Q: What does DFT-PBE give for Ta2O5 (Cmmm, #65) (biaxial ε∥ = +3%, (001) plane) (remark: doubtful)?
A: The electron effective mass is 0.43 m_e.

Q: What does DFT-PBEsol give for Bi2VAsO8 (I-4, #82) (+1.6% biaxial strain parallel to (110), zero out-of-plane strain) (remark: doubtful)?
A: The electron effective mass is 2.39 m_e.

Task: estimate the DFT-PBE result for an ultrathin sheet of W2Se3S (biaxially strained in plane by +2%).
Answer: electron effective mass 0.31 m_e

Task: estimate the DFT-PBE result for PbCdSSe (P3m1, #156) (+1% [11-20] uniaxial strain, lateral dimensions fixed) (remark: doubtful).
Answer: electron effective mass 0.13 m_e

Q: What does DFT-PBE give for paraelectric LiNbO3 (under 12 GPa pressure)?
A: The electron effective mass is 0.60 m_e.

Task: estimate the DFT-PBE result for Zn2SeTe (P3m1, #156).
Answer: electron effective mass 0.08 m_e

Q: What does DFT-PBE give for ScAlN2 (R-3m) (-1% biaxial strain in the (11-20) plane) (remark: doubtful)?
A: The electron effective mass is 0.36 m_e.

Task: estimate the DFT-r2SCAN result for HgZnS2 (P2) (+2.4% uniaxial strain along [001]).
Answer: electron effective mass 0.14 m_e

Task: estimate the rSCAN result for SrCaTi2O6 (P4/mmm, #123).
Answer: electron effective mass 0.60 m_e

Task: estimate the RPBE result for PbAl2TiO6 (I-42m, #121).
Answer: electron effective mass 1.64 m_e

Q: What does SCAN give for HfTiO4 (I-4m2) (+1.5% biaxial strain in the (110) plane)?
A: The electron effective mass is 0.84 m_e.

Q: What does rev-vdW-DF2 give for Na2BaMgPNO8 (P3, #143) (+1.2% [11-20] uniaxial strain)?
A: The electron effective mass is 0.57 m_e.